First-principles data

Calculations on monoclinic Ga2Al4PNAs4 (space group Cm) with r²SCAN yield a mean distance from N to its 2 nearest neighbours of 1.931 Å and a mean distance from P to its 2 nearest neighbours of 2.311 Å.